First-principles data

Task: estimate the LAK on r2SCAN geometries result for a Ga atom (neighbours O at 1.84, 1.86, 1.90 and 1.92 Å; nearest metal In at 3.04 Å; 5.0 Å from the defect) at an O vacancy (charge +1; the missing O was bonded to 1 In, 1 Ga and 1 Zn; nearest metals In at 2.3 Å, Zn at 2.3 Å, Ga at 2.6 Å, Zn at 3.2 Å and Zn at 3.4 Å) in low-density amorphous InGaZnO4 (5.53 g/cm³) (remark: a learned potential made the glass; it may ionize in a larger cell).
Answer: net s spin on the atom (in its PAW sphere) 0.003 electrons, net p spin on the atom (in its PAW sphere) 0.002 electrons and net d spin on the atom (in its PAW sphere) 0.000 electrons